Calculated properties

With HSE06, we obtain for Sn substituting for Al (site 4 of 5) in Ca2AgAl7 (space group C222) (1 in 21) an electronic density of states near the Fermi level (within about 0.4 eV) of 0.224 states/eV per atom.

With r2SCAN+SOC, we obtain for tetragonal ZrPd₂Au (1 0 0) (space group I4/mmm) (slab thickness = 4.0 Å) an electronic density of states near the Fermi level (within about 0.2 eV) of 1.012 states/eV per atom.

Calculations on monoclinic Sn₆AsTe₃S₂ (space group C2/m) with MACE-MPA-0 (machine-learned potential) (remark: without LO-TO splitting) yield an ω_max(Γ) of 138 cm⁻¹.

With BLYP, we obtain for Sc4NiIn3 (space group P4/mmm) an electronic density of states near the Fermi level (within about 0.4 eV) of 0.782 states/eV per atom and a largest on-site spin moment of 0.000 μ_B.

With PBEsol, we obtain for tetragonal Cu₈Sb (1 0 0) (space group I4/mmm) (slab thickness = 7.8 Å) (remark: doubtful) an E_vac − E_F of 4.40 eV.

With MACE-MPA-0 (machine-learned potential), we obtain for substitutional cadmium on the silver site in tetragonal Au₂AgSn (space group P4/mmm) (1 in every 8 substituted) a substitution energy of -0.10 eV.

With r²SCAN, we obtain for triclinic Ba₃Pt₄Zn₇ (space group P1̄) a lattice parameter a of 4.441 Å, a lattice parameter b of 8.615 Å and a c-axis length of 8.750 Å.

Calculations on an isolated sheet of trigonal InGaSSe (space group P3m1) (layer number N = 1) with r2SCAN+D3(BJ)-ATM yield an electron band mass of 0.21 m₀.

With HSE06, we obtain for the (100) surface of SrSbO2Cl (space group Cmcm) (11.3 Å film) a computed direct gap E_g,dir of 2.865 eV.

With r²SCAN, we obtain for substitutional iridium on the vanadium site in 211 MAX phase vanadium aluminum carbide (1 in every 16 substituted) an electronic density of states near the Fermi level (within about 0.4 eV) of 0.543 states/eV per atom.

With r²SCAN, we obtain for monoclinic Zr₅TiC₆ (1 0 0) (space group C2/m) (slab thickness = 6.9 Å) a surface formation energy of 1.64 J/m^2.

With HSE06, we obtain for substitutional rhodium on the indium site in wurtzite indium(III) nitride (space group P6₃mc) (1 in every 18 substituted) a computed occupied-unoccupied gap of 0.000 eV.

With HSE06, we obtain for substitutional tin on the copper site (site 3 of 3) in eta2-AlCu (1 in every 15 substituted) an electronic density of states near the Fermi level (within about 0.4 eV) of 0.212 states/eV per atom.

Calculations on substitutional cesium on the barium site (7-fold site) in orthorhombic Ba₂MgAs₂ (space group Cmc2₁) (1 in every 12 substituted) with HSE06 (remark: doubtful: the k-mesh, or the interpolation on it, may be too coarse) yield a computed largest E_g near the Fermi energy of 1.420 eV.

Calculations on the (10-10) surface of Sc4PdNi2Zn (space group R-3m) (6.5 Å film) with HSEsol yield an electronic density of states near the Fermi level (within about 0.2 eV) of 0.565 states/eV per atom.

Calculations on the (10-10) surface of Sc6Sn2Si (space group P-62m) (19.9 Å film) with r2SCAN+SOC yield an electronic density of states near the Fermi level (within about 0.2 eV) of 1.271 states/eV per atom.